Within PBE, AlB3N4 (space group P-43m) is found to have a calculated direct band gap of 3.585 eV.